Simulation summary

Task: estimate the r2SCAN+rVV10 result for a surface Mo atom (bonded to O and 10 Mo, and to N of the adsorbate; 1.0 Å below the adsorbate-free surface's top heavy atom) beside intact adsorbed 1,2,4-triazole on Mo(110)-(2×1)-O (θ = 1/2, 3-fold hollow sites) (adsorbed at an areal density of 0.89/nm²).
Answer: bond distance R(Mo–O) 2.09 angstrom, shortest Mo–Mo bond 2.61 angstrom, longest Mo–Mo bond 3.26 angstrom and surface–adsorbate Mo–N bond length 2.27 angstrom